rocksalt potassium bromide in Fm-3m
functional: DFT-r2SCAN
electron effective mass m*: 0.39 m_0
measured: electron mass = 0.7 m_e (polaron mass, low temperature, cyclotron resonance)

rhombohedral ordered Ga0.5Al1.5O3 in R3, +3% axial strain in the [0001] direction
functional: DFT-PBEsol
electron effective mass m*: 0.37 m_0

α-silicon nitride, (0001) plane strained biaxially by +3%
functional: DFT-PBE
electron effective mass m*: 0.39 m_0
measured: Si3N4 (amorphous): electron mass = 0.5 m_e (film, approximate value)

rhombohedral Li2O6SbTa in R3, (11-20) plane strained biaxially by +2.4%
functional: DFT-PBEsol
remark: doubtful
electron effective mass m*: 0.66 m_0

Mo4SSe7 in Cm, +1.6% uniaxial strain along [010], other dimensions held
functional: DFT (LDA)
remark: doubtful
electron effective mass m*: 0.55 m_0

ringwoodite (magnesium orthosilicate)
functional: PBEsol+D3(BJ)
electron effective mass m*: 0.39 m_0

rock-salt CaSe in Fm-3m, +1.5% uniaxial strain along [110]
functional: DFT-PBEsol
remark: doubtful
electron effective mass m*: 0.38 m_0

monoclinic Mg5O6Zn in C2/m, sheared by +4.5% between the [001] and [010] axes
functional: DFT-PBEsol
electron effective mass m*: 0.33 m_0

rhombohedral ordered Na0.5Li0.5Cl0.5Br0.5 in R3m, -0.75% axial strain in the [0001] direction
functional: DFT-PBE
electron effective mass m*: 0.39 m_0

rhombohedral Mg6S7Zn in R-3m, -1% axial strain in the [0001] direction
functional: DFT-PBEsol
remark: doubtful: the result may have an error that comes from the set-up or the analysis
electron effective mass m*: 0.40 m_0

rhombohedral AlInO3 in R3c
functional: DFT-PBE
electron effective mass m*: 0.27 m_0

orthorhombic Ge2HfO8Si in Imm2, at 4 GPa
functional: DFT-r2SCAN
electron effective mass m*: 0.34 m_0

CdZnO2 in R-3m, on the lattice of MgZnO2
functional: DFT-PBEsol
electron effective mass m*: 0.20 m_0

KIn2Cl3 in Immm
functional: DFT-PBEsol
remark: doubtful
electron effective mass m*: 0.49 m_0

SnSi5C6 in P3m1
functional: GFN1-xTB (tight binding)
electron effective mass m*: 0.84 m_0

h-BN in P63/mmc, at 2 GPa
functional: r²SCAN+rVV10
electron effective mass m*: 0.48 m_0